DFT results

With r2SCAN+SOC, we obtain for trigonal MoSiC2 (P3m1) a mean carrier speed at the Fermi energy of 3.648 10⁵ m/s.